{"compound": "BaCaMoO₆Sr", "space_group": "No. 216", "method": "HSE06+BSE", "binding energy of the lowest direct exciton [eV]": 1.134}
{"compound": "CsF₃Li₂", "space_group": "No. 71", "method": "G0W0+BSE", "binding energy of the lowest direct exciton [eV]": 1.929, "energy of the lowest bright exciton [eV]": 9.510, "refractive index at 589 nm with excitons": 1.534}
{"compound": "Cs₂S₄ScY", "space_group": "No. 164", "method": "G0W0+BSE", "binding energy of the lowest direct exciton [eV]": 0.727, "energy of the lowest bright exciton [eV]": 3.458, "refractive index at 589 nm with excitons": 2.332}
{"compound": "BeSe", "space_group": "No. 164", "method": "HSE06+BSE", "binding energy of the lowest direct exciton [eV]": 0.416, "refractive index at 589 nm with excitons": 2.546}
{"compound": "GaVO4", "space_group": "F-43m", "system": "on the lattice of AlVO4", "method": "HSE06+BSE", "binding energy of the lowest direct exciton [eV]": 2.832, "energy of the lowest bright exciton [eV]": 3.379, "refractive index at 589 nm with excitons": 1.742}
{"compound": "Ge₂O₇ScY", "space_group": "No. 5", "system": "-2.4% biaxial strain in the (001) plane", "method": "HSE06+BSE", "binding energy of the lowest direct exciton [eV]": 0.602, "energy of the lowest bright exciton [eV]": 5.547, "refractive index at 589 nm with excitons": 1.938}
{"compound": "LiS₂Y", "space_group": "No. 10", "method": "HSE06+BSE", "binding energy of the lowest direct exciton [eV]": 0.504, "refractive index at 589 nm with excitons": 2.503}
{"compound": "BaO₆V₂", "space_group": "No. 12", "method": "HSE06+BSE", "binding energy of the lowest direct exciton [eV]": 1.989, "energy of the lowest bright exciton [eV]": 3.297}
{"compound": "BrCN", "space_group": "No. 59", "method": "HSE06+BSE", "binding energy of the lowest direct exciton [eV]": 2.455, "energy of the lowest bright exciton [eV]": 4.082, "refractive index at 589 nm with excitons": 1.756}
{"compound": "BCl", "space_group": "No. 137", "system": "at 0.5 GPa", "method": "HSE06+BSE", "binding energy of the lowest direct exciton [eV]": 2.335, "energy of the lowest bright exciton [eV]": 3.207}
{"compound": "AlClSe", "space_group": "No. 2", "method": "HSE06+BSE", "binding energy of the lowest direct exciton [eV]": 0.819, "refractive index at 589 nm with excitons": 2.127}
{"compound": "LuO₈ScTa₂", "space_group": "No. 3", "method": "HSE06+BSE", "remark": "doubtful", "binding energy of the lowest direct exciton [eV]": 0.715, "refractive index at 589 nm with excitons": 2.224}